gas-phase silylation TS for RhCl(PF3)2 + SiH4 → Rh(SiH3)(PF3)2 + HCl, singlet path | ωB97X-D3(BJ) | imag. freq. (abs. value): 492 cm⁻¹ | r_Rh–H (extra reactant–reactant bond): 1.79 angstrom | Rh-H Mayer bond order (extra bond between the reactants): 0.22 | r_P–Si (extra reactant–reactant bond): 2.98 angstrom | P-Si Mayer bond order (extra bond between the reactants): 0.18 | net charge of the first reactant fragment from Hirshfeld population analysis: 0.02 e
clean Si0.75Ge0.25(001)-(2×1), coherently strained to the Si lattice constant (−1.0%), reaction BH3(g) → BH2* + H* (dissociative adsorption; BH2 goes to the Ge atom and H to the Si atom) at the two atoms of one dimer (bare Si and bare Ge), 2.36 nm² cell | RPBE//r2SCAN+rVV10 (remark: r2SCAN+rVV10 missed its lab check on barriers; one random arrangement of the alloy) | surface reaction barrier from the adsorbed reactant, E_act: 0.15 eV | E_TS relative to separated reactants: -1.11 eV